Formula; Symmetry; Functional; Atomic volume [Å³/atom]
Tl2PtSiS4; I4/mcm; r2SCAN+rVV10; 23.1
YCuSb2; P4/nmm; r2SCAN+rVV10; 22.5